Simulation summary

compound & space group & case & theory & remark & result \\
\hline
ZrCo$_{6}$Ge$_{6}$ & P6/mmm, No. 191 & - & DFT (PBEsol) & - & density of states within about 0.4 eV of the Fermi energy 0.727 states/eV per atom \\
GePb5C5Sn & Pmm2 & - & TM & - & density of states within about 0.4 eV of the Fermi energy 0.174 states/eV per atom \\
Ti$_{2}$Rh$_{2}$Co$_{2}$ZnAl & P-4m2, No. 115 & - & hybrid DFT (HSE06) & - & density of states within about 0.4 eV of the Fermi energy 0.433 states/eV per atom \\
Sr2YScCu4Zn4 & C2/m & - & DFT (PBEsol) & - & density of states within about 0.4 eV of the Fermi energy 0.726 states/eV per atom; Voigt–Reuss–Hill shear modulus 18.10 GPa; Hill Young's modulus E$_{H}$ 49.18 GPa; polycrystalline Poisson's ratio ν (Hill average) 0.358; longitudinal wave speed c$_{L}$ in a polycrystal 3.782 km/s; shear sound speed (polycrystalline) 1.777 km/s \\
HfCoSi & Pnma & +2% biaxial strain in the (010) plane & DFT (PBEsol) & - & density of states within about 0.4 eV of the Fermi energy 0.697 states/eV per atom; energy relative to the unstrained structure 10.45 meV atom⁻¹; ⟨σ$_{∥}$⟩ (tension positive) 5.834 GPa \\
Fe$_{14}$AlSn & Cmmm, No. 65 & (010) biaxial strain, ε = -2% & DFT (r2SCAN) & - & density of states within about 0.4 eV of the Fermi energy 0.606 states/eV per atom; spin polarization around the Fermi energy -45.08 %; largest atomic spin magnetic moment 2.885 Bohr magnetons \\
Cr4Fe2AlGa & Pmmn & - & MS-PBEl & - & density of states within about 0.4 eV of the Fermi energy 0.715 states/eV per atom \\
Nb$_{4}$Ru$_{4}$CN$_{3}$ & P-1, No. 2 & - & rMS-RPBEl & - & density of states within about 0.4 eV of the Fermi energy 0.580 states/eV per atom \\
CrPd12 & Im-3 & - & rVV10 & not the ground state & density of states within about 0.4 eV of the Fermi energy 1.444 states/eV per atom; spin polarization around the Fermi energy 20.51 %; largest atomic spin magnetic moment 1.607 Bohr magnetons \\
ScRhSn & Pnma, No. 62 & - & DFT (PBEsol) & - & density of states within about 0.4 eV of the Fermi energy 0.516 states/eV per atom; Voigt–Reuss–Hill shear modulus 37.17 GPa; Hill Young's modulus E$_{H}$ 100.6 GPa; polycrystalline Poisson's ratio ν (Hill average) 0.353; longitudinal wave speed c$_{L}$ in a polycrystal 4.584 km/s; shear sound speed (polycrystalline) 2.182 km/s \\
NbMo2Pt2Ga6 & Cm & - & DFT (r2SCAN) & - & density of states within about 0.4 eV of the Fermi energy 0.457 states/eV per atom \\
C$_{18}$H$_{8}$N$_{4}$Se$_{2}$ & C2/m, No. 12 & at 1 GPa & DFT (r2SCAN) & - & density of states within about 0.4 eV of the Fermi energy 0.146 states/eV per atom \\
NbW$_{2}$MoS$_{8}$ & Pmm2, No. 25 & - & HSE06+D3(BJ) & - & density of states within about 0.4 eV of the Fermi energy 0.184 states/eV per atom \\
CoPt$_{2}$Ni$_{9}$ & P-3m1, No. 164 & +1% (0001) biaxial strain, out-of-plane dimension fixed & DFT (PBEsol) & - & density of states within about 0.4 eV of the Fermi energy 1.456 states/eV per atom; spin polarization around the Fermi energy -59.77 %; largest atomic spin magnetic moment 1.899 Bohr magnetons; energy relative to the unstrained structure 3.970 meV atom⁻¹; ⟨σ$_{∥}$⟩ (tension positive) 5.379 GPa \\
SrCa3Hf4Sb8 & R-3m & at 6 GPa & SG4 & - & density of states within about 0.4 eV of the Fermi energy 0.251 states/eV per atom \\
Ti$_{4}$Se$_{6}$TeS & P1, No. 1 & lattice parameters set to Mo$_{4}$Se$_{6}$TeS values & rev-vdW-DF2 & - & density of states within about 0.4 eV of the Fermi energy 0.355 states/eV per atom \\
ReMo4S6Te4 & R3m & - & DFT (LDA) & - & density of states within about 0.4 eV of the Fermi energy 0.281 states/eV per atom \\
VMnFeMg & F-43m, No. 216 & - & r2SCAN-L & doubtful & density of states within about 0.4 eV of the Fermi energy 0.828 states/eV per atom; spin polarization around the Fermi energy -20.99 %; largest atomic spin magnetic moment 3.431 Bohr magnetons \\
Zn$_{2}$In$_{3}$MnS$_{8}$ & R-3m, No. 166 & - & DFT (LDA) & - & density of states within about 0.4 eV of the Fermi energy 0.294 states/eV per atom; spin polarization around the Fermi energy -63.91 %; largest atomic spin magnetic moment 2.121 Bohr magnetons \\
Y3Si & Pm-3m & - & mBEEF & - & density of states within about 0.4 eV of the Fermi energy 1.178 states/eV per atom \\
HfZr$_{6}$In & Amm2, No. 38 & uniaxial strain ε = +1.6% along [001] & mTASK & - & density of states within about 0.4 eV of the Fermi energy 1.024 states/eV per atom \\
Mn$_{3}$ZnC$_{2}$ & P6$_{3}$/mmc, No. 194 & non-spin-polarized & DFT (PBEsol) & - & density of states within about 0.4 eV of the Fermi energy 1.172 states/eV per atom; energy difference ΔE with respect to the ferromagnetically initialised state 163.8 meV per Mn atom \\
WMoRe$_{2}$Te$_{8}$ & Imm2, No. 44 & - & DFT (LDA) & doubtful: the average over energy may be far from the value at the Fermi level itself, and can even change the other way & density of states within about 0.4 eV of the Fermi energy 0.549 states/eV per atom \\
Ti$_{5}$In$_{3}$ & P6$_{3}$/mcm, No. 193 & - & DFT (PBEsol) & - & density of states within about 0.4 eV of the Fermi energy 1.180 states/eV per atom \\
Sc$_{5}$Ge$_{3}$ & P6$_{3}$/mcm, No. 193 & (0001) biaxial strain, ε = -1.5% & DFT (LDA) & doubtful: the average over energy may be far from the value at the Fermi level itself, and can even change the other way & density of states within about 0.4 eV of the Fermi energy 0.675 states/eV per atom \\
Co$_{4}$FeVS$_{8}$ & R3m, No. 160 & - & DFT (PBEsol) & - & density of states within about 0.4 eV of the Fermi energy 0.714 states/eV per atom \\
MnO4 & P2/m & spins alternating (010) planes & DFT (LDA) & - & density of states within about 0.4 eV of the Fermi energy 0.646 states/eV per atom; largest atomic spin magnetic moment 1.045 Bohr magnetons \\
TaNb$_{3}$W$_{2}$Mo$_{6}$ & Immm, No. 71 & at 12 GPa & DFT (PBEsol) & - & density of states within about 0.4 eV of the Fermi energy 0.487 states/eV per atom \\
HfVSn$_{2}$S$_{8}$ & P3m1, No. 156 & - & DFT (LDA) & - & density of states within about 0.4 eV of the Fermi energy 0.257 states/eV per atom; spin polarization around the Fermi energy 70.99 %; largest atomic spin magnetic moment 1.094 Bohr magnetons \\
Sc8ZrP6 & R-3 & at 1.5 GPa & DFT (PBEsol) & - & density of states within about 0.4 eV of the Fermi energy 0.469 states/eV per atom; Voigt–Reuss–Hill shear modulus 44.73 GPa; Hill Young's modulus E$_{H}$ 112.7 GPa; C11 151.6 GPa; C12 61.33 GPa; C13 60.90 GPa \\
Nb$_{3}$Si$_{5}$C$_{8}$ & P3m1, No. 156 & at 3 GPa & hybrid DFT (HSE06) & - & density of states within about 0.4 eV of the Fermi energy 0.246 states/eV per atom \\
ZrCrAs & Pnma, No. 62 & lattice parameters set to ZrCrP values & HISS & - & density of states within about 0.4 eV of the Fermi energy 0.226 states/eV per atom; largest atomic spin magnetic moment 3.505 Bohr magnetons \\